Calculated properties

IrB [Immm]
functional: HISS
electronic density of states near the Fermi level (within about 0.2 eV): 0.251 states/eV per atom
mean Fermi speed: 6.948 10⁵ m/s